First-principles data

the gas-phase dissociative ionization e⁻ + Al(C5Me5)Me2 → Al(C5Me5)Me⁺ + CH3 + 2 e⁻ / B2GP-PLYP-D3(BJ)//ωB97X-D3(BJ) (remark: not checked against measurements) / thermochemical threshold energy at 0 K: 7.77 eV
wurtzite AlN (space group P63mc), Be on Al's site next to a vacancy of Al, net spin 2 μB at charge +2 and 1 μB at charge +1 / HISS + one-dimensional multiphonon theory with HSE06 coupling (remark: the same atoms are lower as another defect; such values missed their lab check badly, and real capture can be far faster) / direct multiphonon capture cross-section at 300 K (hole capture at charge +1): 1.3e-18 cm²